Simulation summary

| formula | space group | functional | V/N [Å3/atom] |
|---|---|---|---|
| Co₃Ir₂Ga₄Al | No. 12 | DFT-r2SCAN | 13 |
| HfTa₃ | No. 225 | r²SCAN+rVV10 | 19 |
| CrIr₃ | No. 221 | DFT-r2SCAN | 14 |
| Li₄Mg₂₄Zn₈Hf₃O₄₀ | No. 1 | DFT-r2SCAN | 10 |